Calculated properties

With harmonic transition-state theory on RPBE//rev-vdW-DF2, we obtain for the dissociation of adsorbed AlH(CH3)Cl into adsorbed AlHCl and CH3 on the Al-terminated Ni2Al3(10-11) surface a log10(k1/s⁻¹), forward step, T = 200 °C of 1.8, a log10(k1/s⁻¹), forward step, T = 300 °C of 3.7, a log10(k1/s⁻¹), forward step, T = 400 °C of 5.1, a common logarithm of the rate constant of the back reaction in s⁻¹ per site, at 300 °C and unit coverages of 2.9 and a log10 of the reactive sticking coefficient at 300 °C of -0.1.
With r2SCAN-D4//ωB97X-D3(BJ), we obtain for the product complex for the gas-phase ligand-exchange reaction SnH(CH3)3 + AlH3 → SnH2(CH3)2 + AlH2(CH3) (spin singlet) (remark: not checked against measurements) a ΔH(298 K) relative to separated reactants of -66.9 kJ mol⁻¹.
With r2SCAN+rVV10, we obtain for the HCOOH adsorption complex on clean Al(111) (molecular adsorption, coverage 0.91 nm⁻²) a ΔΦ of -0.28 eV.
Calculations on gaseous GaMeBr2 (name: dibromo(methyl)gallium) with G0W0@ωB97X-D3(BJ)//ωB97X-D3(BJ) yield a BE of occupied level 1 (levels counted from the highest, degeneracies grouped) of 10.6 eV.